PBE+D3(BJ) run on Mg2PCl (space group P-6m2) finished: CBM effective mass = 0.30 m₀
r²SCAN run on Mg4Na4SbP3 (space group Cm) finished: CBM effective mass = 0.17 m₀